DFT results

| crystal | symmetry | system | functional | result |
|---|---|---|---|---|
| monoclinic Sr₂FeTaO₆ | P2₁/c, no. 14 | (1 0 1̄) facet, outermost layer 2 O, subsurface O | r²SCAN+U | perpendicular relaxation of the outermost oxygen atoms away from the slab's central plane -0.33 Å |
| Sr3Zn3Al | C2/m | (20-1) surface, ending in Sr over 2 Sr | DFT (r2SCAN) | perpendicular relaxation of the outermost strontium atoms away from the slab's central plane 0.00 Å |
| monoclinic MgHf₅N₆ | C2/m, no. 12 | (0 0 1) facet, outermost layer half a plane of MgHf₂, subsurface 3 N | DFT (r2SCAN) | perpendicular relaxation of the outermost magnesium atoms away from the slab's central plane 0.01 Å; perpendicular relaxation of the outermost hafnium atoms away from the slab's central plane -0.22 Å |
| cubic Mg₁₃Al₁₄ | Im3̄m, no. 229 | (3 1 0) facet, outermost layer Al, subsurface 2 Al (out of MgAl₃), Mg, Mg₂Al₂, MgAl (out of MgAl₃) and 2 Mg | DFT (r2SCAN) | perpendicular relaxation of the outermost aluminum atoms away from the slab's central plane -0.36 Å |
| orthorhombic SrMg₅Ga₂ | Immm, no. 71 | (0 1 0) facet, outermost layer 2 Mg, subsurface SrMgGa₂ | DFT (r2SCAN) | perpendicular relaxation of the outermost magnesium atoms away from the slab's central plane -0.10 Å |
| hexagonal La₃MgBi₅ | P6₃/mcm, no. 193 | (101̄1) facet, outermost layer half a plane of LaBi, subsurface Bi | r²SCAN+rVV10 | perpendicular relaxation of the outermost bismuth atoms away from the slab's central plane 0.10 Å; perpendicular relaxation of the outermost lanthanum atoms away from the slab's central plane -0.26 Å |
| hexagonal Ce₅AgSn₃ | P6₃/mcm, no. 193 | (101̄0) facet, outermost layer Sn, subsurface Ce | DFT (r2SCAN) | perpendicular relaxation of the outermost tin atoms away from the slab's central plane -0.06 Å |
| hexagonal PtZn₂Ga | P6₃/mmc, no. 194 | (101̄0) facet, outermost layer half a plane of Ga, subsurface PtZn₂ | DFT (r2SCAN) | perpendicular relaxation of the outermost gallium atoms away from the slab's central plane 0.07 Å |
| rhombohedral CoNi₄ | R3̄m, no. 166 | (101̄1) facet, outermost layer Ni, subsurface Ni and Co | DFT (r2SCAN) | perpendicular relaxation of the outermost nickel atoms away from the slab's central plane -0.12 Å |
| cubic TiVF₆ | Fm3̄m, no. 225 | (2 1 0) facet, outermost layer F (out of TiVF₄), subsurface half a plane of F, TiVF₃ (out of TiVF₄) and 2 F | r²SCAN+U | perpendicular relaxation of the outermost fluorine atoms away from the slab's central plane -0.03 Å |
| hexagonal Y₅Si₃C | P6₃/mcm, no. 193 | (0001) facet, outermost layer half a plane of Y₂C, subsurface Y₃Si₃ | DFT (r2SCAN) | perpendicular relaxation of the outermost yttrium atoms away from the slab's central plane 0.01 Å; perpendicular relaxation of the outermost carbon atoms away from the slab's central plane -2.52 Å |
| pseudowollastonite-type SrSiO₃ | - | (1 1 1̄) facet, outermost layer half a plane of O, subsurface SiO, half a plane of O and Sr | DFT (r2SCAN) | perpendicular relaxation of the outermost oxygen atoms away from the slab's central plane -0.16 Å |
| monoclinic LaNiGa | P2₁/c, no. 14 | (0 1 0) facet, outermost layer Ni, subsurface LaGa | DFT (r2SCAN) | perpendicular relaxation of the outermost nickel atoms away from the slab's central plane -0.27 Å |
| cubic TiTa₃N₄ | Pm3̄m, no. 221 | (2 1 1) facet, outermost layer half a plane of Ta₂N₂, subsurface TiTaN₂ | DFT (r2SCAN) | perpendicular relaxation of the outermost tantalum atoms away from the slab's central plane -0.38 Å; perpendicular relaxation of the outermost nitrogen atoms away from the slab's central plane -0.25 Å |
| Rb2MnTe2 | Ibam | (130) surface, ending in Rb over half a plane of Te and RbTe | r²SCAN+rVV10 | perpendicular relaxation of the outermost rubidium atoms away from the slab's central plane -0.07 Å |
| B19′ ZrCu | - | (0 0 1) facet, outermost layer Zr, subsurface Cu | DFT (r2SCAN) | perpendicular relaxation of the outermost zirconium atoms away from the slab's central plane -0.14 Å |
| orthorhombic Ba₂SrAs₄ | Fdd2, no. 43 | (0 1 0) facet, outermost layer BaAs, subsurface SrAs₂ | r²SCAN+rVV10 | perpendicular relaxation of the outermost arsenic atoms away from the slab's central plane -0.04 Å; perpendicular relaxation of the outermost barium atoms away from the slab's central plane 0.04 Å |
| rhombohedral IrF₃ | R3̄c, no. 167 | (0001) facet, outermost layer half a plane of Ir, subsurface 3 F | DFT (r2SCAN) | perpendicular relaxation of the outermost iridium atoms away from the slab's central plane -0.72 Å |
| orthorhombic Cs₂CoO₃ | Cmce, no. 64 | (0 0 1) facet, outermost layer half a plane of O, subsurface Co | r²SCAN+U | perpendicular relaxation of the outermost oxygen atoms away from the slab's central plane -0.24 Å |
| monoclinic Fe₇Co | C2/m, no. 12 | (0 1 0) facet, outermost layer Fe₇Co, subsurface Fe₇Co | DFT (r2SCAN) | perpendicular relaxation of the outermost iron atoms away from the slab's central plane -0.01 Å; perpendicular relaxation of the outermost cobalt atoms away from the slab's central plane -0.12 Å |
| monoclinic Ca₄MgRh | C2/c, no. 15 | (1 1 0) facet, outermost layer Mg, subsurface Ca | DFT (r2SCAN) | perpendicular relaxation of the outermost magnesium atoms away from the slab's central plane 0.12 Å |
| tetragonal Zr₂Ni₂GaBi | I4̄2d, no. 122 | (0 0 1) facet, outermost layer half a plane of Ni, subsurface Zr | DFT (r2SCAN) | perpendicular relaxation of the outermost nickel atoms away from the slab's central plane -0.30 Å |
| NiPdGe | P4/nmm | (100) surface, ending in NiPdGe over NiPdGe | DFT (r2SCAN) | perpendicular relaxation of the outermost nickel atoms away from the slab's central plane -0.07 Å; perpendicular relaxation of the outermost palladium atoms away from the slab's central plane -0.26 Å; perpendicular relaxation of the outermost germanium atoms away from the slab's central plane 0.04 Å |
| orthorhombic ZrTe₅ | Cmcm, no. 63 | (0 2 1) facet, outermost layer half a plane of Te, subsurface half a plane of Te and Te | r²SCAN+rVV10 | perpendicular relaxation of the outermost tellurium atoms away from the slab's central plane -0.28 Å |